Computed values

formula & symmetry & system & theory & remark & result & expt. \\
\hline
AlMn & Pm-3m, no. 221 & Au$_{\mathrm{Mn}}$ center, sublattice concentration 1/16 & HISS & - & electronic density of states near the Fermi level (within about 0.4 eV) 0.257 states/eV per atom; DOS spin polarization near E$_F$ -46.55 %; net spin magnetization integrated over the cell 55.87 μB; largest on-site spin moment 4.164 μB & - \\
ZnCsAs (11-20) & P-6m2, no. 187 & 8.4 Å slab & HISS+SOC & - & electron affinity χ 1.76 eV & - \\
Rh3Co2Ru2Ti & Pmm2 & - & DFT-PBEsol & - & volume per atom 13.0 Å3/atom & - \\
AlCa$_2$GeAs (010) & P2$_1$/m, no. 11 & 16.9 Å slab & DFT-PBEsol & - & calculated band gap 0.46 eV & - \\
NbVAl6 & P4/mmm & - & PBEsol+DMFT & - & highest long-lived on-site d-electron moment in the paramagnetic (PM) phase 0.145 μB; largest instantaneous d-shell magnetic moment 1.841 μB & - \\
rock-salt GaN & - & - & GW (G₀W₀@r2SCAN) & - & calculated band gap 1.71 eV & GaN (P63mc): band gap = 3.5 eV (bulk) \\
Zn$_2$Cd$_3$CaN$_2$As$_2$ & Pm, no. 6 & - & DFT-r2SCAN & - & E$_{form}$ -0.18 eV atom⁻¹ & - \\
ZnMg$_2$Te$_3$ (010) & Cc, no. 9 & 20.1 Å slab & TPSS & doubtful: it includes the strain energy of another functional's geometry & surface energy 0.27 J/m^2 & - \\
FeCo2Al8 & Immm & (001) surface, 10.6 Å film & DFT-r2SCAN & not the ground state & electronic density of states near the Fermi level (within about 0.2 eV) 0.310 states/eV per atom; DOS spin polarization near E$_F$ 18.75 %; largest on-site spin moment 1.497 μB & - \\
PbCdAsP (010) & Cc, no. 9 & 4.3 Å slab & WC & - & electron affinity χ 4.27 eV & - \\
SnMgCs$_2$S$_4$ & I-42m, no. 121 & - & DFT-PBEsol & - & E$_{form}$ -1.05 eV atom⁻¹ & - \\
Cu$_2$Co (001) & P2/m, no. 10 & 12.3 Å slab & DFT-r2SCAN & - & workfunction 4.88 eV & - \\
Mg7In2 & P-31m & (11-20) surface, 11.0 Å film & MACE-MPA-0 (machine-learned potential) & - & surface energy 0.58 J/m^2 & - \\
CoNi$_2$W & Ama2, no. 40 & - & DFT-r2SCAN & - & bulk modulus B$_0$ 282 GPa & - \\
Sn7Ge3Si4 & Cm & - & DFT-PBEsol & - & electronic density of states near the Fermi level (within about 0.4 eV) 0.198 states/eV per atom & - \\
Hf$_3$Ba$_2$O$_8$ & C2/m, no. 12 & P$_{\mathrm{O}}$ center (site 1 of 3), sublattice concentration 1/16 & vdW-DF & - & calculated widest gap in the density of states around E$_F$ 2.281 eV; calculated HOMO-LUMO gap 0.071 eV & - \\
Ti$_2$SiAsTe$_2$ & P-4m2, no. 115 & sheet, thickness of 2 layers & r2SCAN+D3(BJ) & - & mean distance to the closest neighbouring atom 2.680 Å; geometric thickness (center to center of the outermost atoms) 16.28 Å; average interlayer distance d 9.704 Å & - \\
GdB$_2$ (11-20) & P6/mmm, no. 191 & 8.2 Å slab & DFT-HSE06 & - & calculated band gap 0.00 eV & - \\
Au5Sn4 & I4/m & (101) surface, 11.3 Å film & WC & - & calculated band gap 0.00 eV & - \\
LiLa2RuO6 & P21/c & neutral O interstitial, 40-atom cell & DFT-r2SCAN & not the ground state & displacement d$_{max}$ of the most displaced host atom 0.800 Å & - \\
MnSe & Amm2, no. 38 & Sb$_{\mathrm{Se}}$ center (5-fold site), sublattice concentration 1/12 & TM & doubtful: it includes the strain energy of another functional's geometry & substitutional energy 1.89 eV & - \\
Ga$_4$In$_3$P$_4$As$_3$ & R3m, no. 160 & neutral V$_{\mathrm{In}}$ center (next to 3 As and 1 P), 42-atom supercell, referenced to the pure elements & PET-OMat-S (machine-learned potential) & - & formation energy 2.32 eV & - \\
InAgSe$_2$O$_8$ & C2/m, no. 12 & neutral V$_{\mathrm{O}}$ center (site 3 of 3), 36-atom supercell, referenced to the pure elements & DFT-HSE06 & - & formation energy 1.25 eV & - \\
TiNi3Al6 & Amm2 & - & DFT-r2SCAN & - & crystal density 4.750 g/cm³; mean distance to the closest neighbouring atom 2.506 Å; lattice parameter along the a axis 3.960 Å; b-axis lattice constant 3.971 Å; lattice parameter c 17.16 Å; average bond length from Ti to its 12 closest atoms 2.710 Å & - \\
SnPb$_2$MgS$_4$ & P-1, no. 2 & Bi$_{\mathrm{Mg}}$ center, sublattice concentration 1/4 & SG4 & doubtful & substitutional energy 2.33 eV & - \\
NaLiZnSe2 & C2/m & (010) surface, 8.1 Å film & AM05 & doubtful: it includes the strain energy of another functional's geometry & surface energy 0.48 J/m^2 & - \\
AuPdCa$_2$ & - & (110) film, around 10 angstroms thick, outermost calcium swapped out for scandium & DFT-PBEsol & - & mean distance to the closest neighbouring atom 2.753 Å; geometric thickness (center to center of the outermost atoms) 7.263 Å; nearest-neighbor distance between a substituted site and the rest of the film 2.593 Å & - \\
Ca3HfZr2N6 & C2/m & S substituting for N (next to 3 Ca, 2 Hf and 1 Zr), 1 in 18 & mBEEF & doubtful: it includes the strain energy of another functional's geometry & substitutional energy 0.55 eV & - \\
Mo$_2$WO$_8$ & - & sheet & DFT-PBEsol & - & workfunction 5.78 eV & - \\
Pt$_7$Fe$_8$Sb & I4/mmm, no. 139 & middle pair & DFT-PBEsol & - & electronic density of states near the Fermi level (within about 0.4 eV) 0.747 states/eV per atom; DOS spin polarization near E$_F$ -44.38 %; net spin magnetization integrated over the cell 49.4 μB; largest on-site spin moment 2.902 μB; energy change ΔE on forming the pair from isolated defects 0.016 eV & - \\
Cu$_2$PtPd & P4/mmm, no. 123 & - & DFT-PBEsol & doubtful: the average over energy may be far from the value at the Fermi level itself, and can even change the other way & electronic density of states near the Fermi level (within about 0.4 eV) 1.153 states/eV per atom & - \\
ZnMg$_2$O$_3$ (010) & Ama2, no. 40 & 7.9 Å slab & DFT-r2SCAN & - & surface energy 0.91 J/m^2 & - \\